## AlAs0.75P0.25/Ge on Ge(110)
HSE06 with spin–orbit coupling results
valence band offset ΔEv (positive if lower in Ge): -1.34 eV
calculated band gap of AlAs0.75P0.25: 1.98 eV
calculated band gap of Ge: 0.716 eV

## Si0.09375Ge0.90625/ZnS0.75Se0.0625Te0.1875 (substrate: GaAs(110))
HSE06 with spin–orbit coupling results
valence band offset ΔEv (positive if lower in ZnS0.75Se0.0625Te0.1875): 1.43 eV
calculated band gap of Si0.09375Ge0.90625: 0.745 eV
calculated band gap of ZnS0.75Se0.0625Te0.1875: 2.19 eV

## SrSnO3/KTaO3 (substrate: SrSnO3(001))
a dielectric-dependent hybrid with spin–orbit coupling results
valence band offset ΔEv (positive if lower in KTaO3): -0.499 eV
calculated band gap of SrSnO3: 4.28 eV
calculated band gap of KTaO3: 3.66 eV

## In0.5Ga0.5P/In0.4375Al0.5625P (substrate: GaAs(001))
HSE06 with spin–orbit coupling results
valence band offset ΔEv (positive if lower in In0.4375Al0.5625P): 0.322 eV
calculated band gap of In0.5Ga0.5P: 1.94 eV

## β-Al0.75In0.25GaO3/β-Ga2O3 on β-AlGaO3(010)
a dielectric-dependent hybrid with spin–orbit coupling results
remark: this method failed a lab check: barrier for holes
valence band offset ΔEv (positive if lower in β-Ga2O3): 0.0838 eV

## Al0.375Ga0.625N/AlN (substrate: Al0.375Ga0.625N(0001))
HSE06 with spin–orbit coupling results
remark: this method failed a lab check: barrier for holes
valence band offset ΔEv (positive if lower in AlN): 0.306 eV

## CdS0.1875Se0.8125/InAs0.1875P0.75Sb0.0625 (substrate: GaSb(110))
HSE06 with spin–orbit coupling results
valence band offset ΔEv (positive if lower in InAs0.1875P0.75Sb0.0625): -0.765 eV
calculated band gap of CdS0.1875Se0.8125: 1.44 eV
calculated band gap of InAs0.1875P0.75Sb0.0625: 0.574 eV

## Al0.4375Ga0.5625As/Hg0.4375Mg0.5625S0.5625Se0.4375 (substrate: In0.6875Al0.3125P(110))
HSE06 with spin–orbit coupling results
valence band offset ΔEv (positive if lower in Hg0.4375Mg0.5625S0.5625Se0.4375): 1.01 eV
calculated band gap of Al0.4375Ga0.5625As: 1.59 eV
calculated band gap of Hg0.4375Mg0.5625S0.5625Se0.4375: 1.89 eV

## In0.75Al0.25As0.3125P0.125Sb0.5625/Cd0.75Mg0.25Te (substrate: MgSe0.1875Te0.8125(110))
HSE06 with spin–orbit coupling results
valence band offset ΔEv (positive if lower in Cd0.75Mg0.25Te): 0.546 eV
calculated band gap of In0.75Al0.25As0.3125P0.125Sb0.5625: 0.211 eV
calculated band gap of Cd0.75Mg0.25Te: 1.63 eV

## PbZr0.25Sn0.75O3/SrZr0.25Sn0.75O3 (substrate: PbZr0.25Sn0.75O3(001))
a dielectric-dependent hybrid with spin–orbit coupling results
valence band offset ΔEv (positive if lower in SrZr0.25Sn0.75O3): 1.14 eV
calculated band gap of PbZr0.25Sn0.75O3: 3.79 eV
calculated band gap of SrZr0.25Sn0.75O3: 5.23 eV

## Si0.25Ge0.75/Ge (substrate: Si(110))
HSE06 with spin–orbit coupling results
valence band offset ΔEv (positive if lower in Ge): -0.281 eV
calculated band gap of Si0.25Ge0.75: 0.428 eV

## β-Al0.5In0.25Ga1.25O3/β-Al1.5In0.5O3 (substrate: β-Ga2O3(010))
a dielectric-dependent hybrid with spin–orbit coupling results
remark: this method failed a lab check: barrier for holes
valence band offset ΔEv (positive if lower in β-Al1.5In0.5O3): 0.334 eV

## LaScO3/LaLuO3 (substrate: Ba0.5Sr0.5ZrO3(001))
a dielectric-dependent hybrid with spin–orbit coupling results
valence band offset ΔEv (positive if lower in LaLuO3): -0.218 eV
calculated band gap of LaScO3: 5.98 eV
calculated band gap of LaLuO3: 6.60 eV

## LaScO3/YScO3 (substrate: LaScO3(001))
a dielectric-dependent hybrid with spin–orbit coupling results
valence band offset ΔEv (positive if lower in YScO3): -0.107 eV
calculated band gap of LaScO3: 6.17 eV
calculated band gap of YScO3: 6.28 eV

## BaSnO3/PbHfO3 (substrate: PbHfO3(001))
a dielectric-dependent hybrid with spin–orbit coupling results
valence band offset ΔEv (positive if lower in PbHfO3): -1.16 eV
calculated band gap of BaSnO3: 3.13 eV
calculated band gap of PbHfO3: 3.48 eV

## Sr0.5Pb0.5HfO3/PbZrO3 (substrate: PrScO3(001))
a dielectric-dependent hybrid with spin–orbit coupling results
valence band offset ΔEv (positive if lower in PbZrO3): 0.00926 eV
calculated band gap of Sr0.5Pb0.5HfO3: 4.15 eV
calculated band gap of PbZrO3: 3.37 eV

## β-Al1.5In0.5O3/β-In0.25Ga1.75O3 (substrate: β-In0.25Ga1.75O3(010))
a dielectric-dependent hybrid with spin–orbit coupling results
remark: this method failed a lab check: barrier for holes
valence band offset ΔEv (positive if lower in β-In0.25Ga1.75O3): -0.168 eV

## Sr0.5Ca0.5TiO3/Ba0.5Pb0.5Zr0.25Ti0.75O3 (substrate: SrTiO3(001))
a dielectric-dependent hybrid with spin–orbit coupling results
valence band offset ΔEv (positive if lower in Ba0.5Pb0.5Zr0.25Ti0.75O3): -0.775 eV
calculated band gap of Sr0.5Ca0.5TiO3: 3.64 eV
calculated band gap of Ba0.5Pb0.5Zr0.25Ti0.75O3: 2.55 eV

## MgSe0.4375Te0.5625/InP0.5625Sb0.4375 (substrate: InAs(110))
HSE06 with spin–orbit coupling results
valence band offset ΔEv (positive if lower in InP0.5625Sb0.4375): -1.27 eV
calculated band gap of MgSe0.4375Te0.5625: 2.85 eV
calculated band gap of InP0.5625Sb0.4375: 0.540 eV

## LaGa0.75Sc0.25O3/K0.5Ag0.5Nb0.75Sb0.25O3 (substrate: KTaO3(001))
a dielectric-dependent hybrid with spin–orbit coupling results
valence band offset ΔEv (positive if lower in K0.5Ag0.5Nb0.75Sb0.25O3): -0.129 eV
calculated band gap of LaGa0.75Sc0.25O3: 6.32 eV
calculated band gap of K0.5Ag0.5Nb0.75Sb0.25O3: 2.96 eV

## SrZrO3/La0.5Y0.5ScO3 (substrate: LaScO3(001))
a dielectric-dependent hybrid with spin–orbit coupling results
valence band offset ΔEv (positive if lower in La0.5Y0.5ScO3): -0.612 eV
calculated band gap of SrZrO3: 5.90 eV
calculated band gap of La0.5Y0.5ScO3: 6.18 eV

## Al0.25Ga0.75N/Al0.375Ga0.625N (substrate: ZnO(10−10))
HSE06 with spin–orbit coupling results
remark: this method failed a lab check: barrier for holes
valence band offset ΔEv (positive if lower in Al0.375Ga0.625N): 0.0714 eV

## Sr0.5Pb0.5Ti0.5Ge0.5O3/YGa0.5Sc0.5O3 on SrTiO3(001)
a dielectric-dependent hybrid with spin–orbit coupling results
valence band offset ΔEv (positive if lower in YGa0.5Sc0.5O3): 1.02 eV
calculated band gap of Sr0.5Pb0.5Ti0.5Ge0.5O3: 3.56 eV
calculated band gap of YGa0.5Sc0.5O3: 6.94 eV

## Ge/Cd0.625Mg0.375S (substrate: Ge(110))
HSE06 with spin–orbit coupling results
valence band offset ΔEv (positive if lower in Cd0.625Mg0.375S): 2.26 eV
calculated band gap of Ge: 0.716 eV
calculated band gap of Cd0.625Mg0.375S: 2.81 eV